When hexagonal MoS$_4$W (space group P$\bar{6}$m2) is calculated with HSE06+D3(BJ), the ΔE$_f$ is -1.0 eV per atom.
When cubic MnRhSiTi (space group F$\bar{4}$3m) is calculated with SCAN, the ΔE$_f$ is -0.8 eV per atom.
We ran r²SCAN on tetragonal CoFeSb (space group P4/nmm) and found that its ΔE$_f$ is 0.0 eV per atom.
We ran optB86b-vdW on orthorhombic CdCu$_2$GeSe$_2$Te$_2$ (space group Fmm2) (remark: doubtful: it includes the strain energy of another functional's geometry) and found that its ΔE$_f$ is -0.2 eV per atom.
We ran optB86b-vdW on LaAlGe (space group I41md) (remark: doubtful: it includes the strain energy of another functional's geometry) and found that its ΔE$_f$ is -0.8 eV per atom.
When tetragonal AgAl$_2$BaSi (space group I4mm) is calculated with HSE06, the ΔE$_f$ is -0.3 eV per atom.
When triclinic Bi$_2$CaMg$_3$N$_6$ (space group P1) is calculated with PET-OMAD-S (machine-learned potential), the ΔE$_f$ is -0.2 eV per atom.
We ran r2SCAN+D3(BJ) on LaH2I (space group R-3m) and found that its ΔE$_f$ is -1.2 eV per atom.
We ran MACE-MPA-0 (machine-learned potential) on cubic O$_8$Sr$_6$Zr (space group Fm$\bar{3}$m) and found that its ΔE$_f$ is -3.0 eV per atom.
We ran PET-OMat-S (machine-learned potential) on tetragonal CaGa$_2$PbPd (space group I4mm) and found that its ΔE$_f$ is -0.5 eV per atom.
When orthorhombic GeN$_4$SiZr (space group Imma) is calculated with PBEsol, the ΔE$_f$ is -0.7 eV per atom.
When orthorhombic Pt$_2$Ta (space group Immm) is calculated with PBEsol+SOC (remark: doubtful: it includes the strain energy of another functional's geometry), the ΔE$_f$ is -0.7 eV per atom.
When TiRhAl2 (space group P4/mmm) is calculated with MS2 (remark: doubtful: it includes the strain energy of another functional's geometry), the ΔE$_f$ is -0.7 eV per atom.
We ran BEEF-vdW on rhombohedral PtTa$_2$Ti$_3$ (space group R$\bar{3}$m) (remark: doubtful: it includes the strain energy of another functional's geometry) and found that its ΔE$_f$ is -0.3 eV per atom.
We ran HSE06 on Zr3C2N (space group I4/mmm) and found that its ΔE$_f$ is -1.3 eV per atom.
We ran r2SCAN+rVV10 on tetragonal Br$_2$Cl$_2$Rb$_2$Zn (space group I4/mmm) and found that its ΔE$_f$ is -1.9 eV per atom.